compound  symmetry  system  method  result
Mo2 N1 P1  P$\bar{6}$m2  -  DFT-PBEsol  ρ$_{0λ}$ within the basal plane 10.09 10⁻¹⁶ Ω m²; c-axis resistivity scaling figure of merit (ρ$_{0λ}$) 6.155 10⁻¹⁶ Ω m²
rock-salt YSe  Fm-3m  +2% biaxial strain in the (001) plane, other dimensions held  DFT-PBEsol  ρ$_{0λ}$ within the basal plane 10.89 10⁻¹⁶ Ω m²; c-axis resistivity scaling figure of merit (ρ$_{0λ}$) 10.50 10⁻¹⁶ Ω m²; strain-induced change in total energy 13.14 meV atom⁻¹; average of the two in-plane principal stresses (tension taken as positive) 4.251 GPa